Q: What does PBEsol ΔSCF on r2SCAN+rVV10 geometries give for a Cl atom (in Cl4HMo; bonded to Mo; 2.3 Å above the adsorbate-free surface's top heavy atom; one of 3 alike) of reacted MoOCl4 (split into Cl4Mo (on H) and O (on Si)) on Si(100)-(2×1) with two H atoms per dimer, one at each end (θ = 0.85 nm⁻²) (remark: its lab check passed, but had no case like this; other products may be lower)?
A: The core-level Cl 2p3/2 binding energy (from the vacuum level of the adsorbate-free surface, calibrated to one measured line) is 203.74 eV.

Q: What does r2SCAN ΔSCF on r2SCAN+rVV10 geometries give for a Cl atom (bonded to 2 Ga of the surface) of reacted MoO2Cl2 (split into ClMoO2 (on Ga and O) and Cl (on Ga)) on pristine (010) facet of β-phase Ga2O3 (θ = 0.73 nm⁻²) (remark: its lab check passed, but had no case like this; the surface is metastable, as it has a lower form; other products may be lower)?
A: The core-level Cl 2p3/2 binding energy (from the vacuum level of the adsorbate-free surface, calibrated to one measured line) is 205.31 eV.

Task: estimate the PBEsol ΔSCF on r2SCAN+rVV10 geometries result for a Cl atom (in BCl2; bonded to B) of the adsorbed product of the step BCl3 → BCl2* + Cl* on pristine (0001) facet of α-phase Al2O3 (θ = 0.73 nm⁻²) (remark: its lab check passed, but had no case like this; the product may have lower forms).
Answer: core-level Cl 2p3/2 binding energy (from the vacuum level of the adsorbate-free surface, calibrated to one measured line) 206.72 eV

Task: estimate the r2SCAN ΔSCF on r2SCAN+rVV10 geometries result for a Cl atom (bonded to 3 Co of the surface) of the adsorbed product of the step MoO2Cl2 → MoO2Cl* + Cl* on bare Co(0001) slab (θ = 1.19 nm⁻²) (remark: its lab check passed, but had no case like this; the product may have lower forms).
Answer: core-level Cl 2p3/2 binding energy (from the Fermi level, calibrated to one measured line) 198.61 eV

Q: What does HSE06 ΔSCF on r2SCAN+rVV10 geometries give for a Cl atom (in Cl2Ti; bonded to Ti, and to 2 Zn of the surface) of the adsorbed product of the step TiCl3* → TiCl2* + Cl* (earlier: TiCl4 dissociates at its bond to Cl) on wurtzite (B4) ZnO with a bare (10-10) surface (θ = 0.75 nm⁻²) (remark: its lab check passed, but had no case like this; the product may have lower forms)?
A: The core-level Cl 2p3/2 binding energy (from the vacuum level of the adsorbate-free surface, calibrated to one measured line) is 204.66 eV.

Q: What does PBEsol ΔSCF on r2SCAN+rVV10 geometries give for a Cl atom (bonded to Ti of the surface) of reacted SiH2Cl2 (split into ClH2Si (on O and Ti) and Cl (on Ti)) on TiO2(101) (anatase, clean surface) (θ = 0.86 nm⁻²) (remark: its lab check passed, but had no case like this; other products may be lower)?
A: The core-level Cl 2p3/2 binding energy (from the vacuum level of the adsorbate-free surface, calibrated to one measured line) is 203.34 eV.

Task: estimate the r2SCAN ΔSCF on r2SCAN+rVV10 geometries result for a Cl atom (bonded to Al, and to Hf of the surface) of intact adsorbed AlMe2Cl on amorphous HfO2 with 6.7 F atoms/nm² (θ = 0.84 nm⁻²) (remark: its lab check passed, but had no case like this; one small patch, and a learned potential made the glass; the surface is metastable, as it has a lower form).
Answer: core-level Cl 2p3/2 binding energy (from the vacuum level of the adsorbate-free surface, calibrated to one measured line) 204.70 eV

Task: estimate the PBEsol ΔSCF on r2SCAN+rVV10 geometries result for a surface Cl atom (bonded to Al of the adsorbate; 0.5 Å below the adsorbate-free surface's top heavy atom) beside reacted AlMe3 (split into C2H6AlCl (with Cl from the slab, on Cl) and CH3 (on Si)) on Cl-terminated Si0.5Ge0.5(100)-(2×1) (one Cl per dimer atom) (θ = 0.82 nm⁻²) (remark: its lab check passed, but had no case like this; one random arrangement of the alloy; other products may be lower).
Answer: core-level Cl 2p3/2 binding energy (from the vacuum level of the adsorbate-free surface, calibrated to one measured line) 203.91 eV

Q: What does PBEsol ΔSCF on r2SCAN+rVV10 geometries give for a Cl atom (in Cl4W; bonded to W, and to 2 Ti of the surface; one of 4 alike) of the adsorbed product of the step WCl5 → WCl4* + Cl* on bare Ti(0001) slab (θ = 0.84 nm⁻²) (remark: its lab check passed, but had no case like this; the product may have lower forms)?
A: The core-level Cl 2p3/2 binding energy (from the Fermi level, calibrated to one measured line) is 199.77 eV.

Task: estimate the r2SCAN ΔSCF on r2SCAN+rVV10 geometries result for a Cl atom (bonded to Mo, and to Ir of the surface; Cl-Mo 2.54 Å, Cl-surface Ir 2.41 Å) of intact adsorbed MoOCl4 on Ir(111) with a quarter monolayer of O adsorbed at fcc hollows in a (2×2) pattern (θ = 0.98 nm⁻²) (remark: its lab check passed, but had no case like this; at best metastable, as a reacted form is lower).
Answer: core-level Cl 2p3/2 binding energy (from the Fermi level, calibrated to one measured line) 198.09 eV

Q: What does RPBE ΔSCF on r2SCAN+rVV10 geometries give for a Cl atom (bonded to 3 Rh of the surface) of the adsorbed product of the step WCl5 → WCl4* + Cl* on bare Rh(111) slab (θ = 1.01 nm⁻²) (remark: its lab check passed, but had no case like this; the product may have lower forms)?
A: The core-level Cl 2p3/2 binding energy (from the Fermi level, calibrated to one measured line) is 198.61 eV.

Q: What does r2SCAN ΔSCF on r2SCAN+rVV10 geometries give for a Cl atom (in Cl4W; bonded to W, and to Pt of the surface) of the adsorbed product of the step WCl5 → WCl4* + Cl* on bare Pt(111) (coverage 0.94 per nm²) (remark: its lab check passed, but had no case like this; the program warned about the relaxation's electronic state; the product may have lower forms)?
A: The core-level Cl 2p3/2 binding energy (from the Fermi level, calibrated to one measured line) is 197.77 eV.

Q: What does r2SCAN ΔSCF on r2SCAN+rVV10 geometries give for a Cl atom (in Cl2Ga; bonded to Ga) of reacted GaCl3 (split into Cl2Ga (on Co and Si) and Cl (on Co and Si)) on clean Si-Co-Si trilayer-terminated CoSi2(111) (θ = 0.91 nm⁻²) (remark: its lab check passed, but had no case like this; other products may be lower)?
A: The core-level Cl 2p3/2 binding energy (from the Fermi level, calibrated to one measured line) is 198.63 eV.